Calculated properties

Task: estimate the r2SCAN result for Zr3AuZn8 (R3m).
Answer: electronic DOS at the Fermi energy 0.51 per eV per atom